compound  symmetry  system  theory  remark  result
Ta2O5  P-1  lattice fixed to that of V2O5  HSE06+D3  -  average nearest-neighbor distance 1.826 Å; ⟨d⟩ from the Ta site to its 4 NNs 1.850 Å
RhFeLa2O6  R-3  -  SCAN  doubtful  electron band mass 0.88 m_e
CdZnTe2  P-4m2  ε_[110] = -1.5%, uniaxial  DFT-PBEsol  -  electron band mass 0.07 m_e
KLiCdSe2  C2/m  -  DFT-PBEsol  -  V/N 27.3 Å³/atom